## LiAsO2 (space group R-3m)
DFT-LDA results
volume: 10 A^3/atom

## ZrMoN₂ (space group P4/mmm)
GGA-PBEsol results
volume: 11 A^3/atom

## Ti₄CN₃ (space group Cmmm), -0.8% biaxial strain in the (010) plane
GGA-PBEsol results
volume: 9 A^3/atom

## Zn₂SSe (space group Ima2)
PBEsol+D3(BJ) results
volume: 21 A^3/atom

## CsBe₃NiF₉ (space group P6̄c2)
PBE+U results
volume: 14 A^3/atom

## YPtGa (space group P-62m)
r²SCAN results
volume: 20 A^3/atom

## MnCu5 (space group P2/m), +1.5% uniaxial strain along [001]
MACE-MPA-0 (machine-learned potential) results
volume: 13 A^3/atom

## LuPtSn (space group P6̄2m)
GGA-PBE results
volume: 21 A^3/atom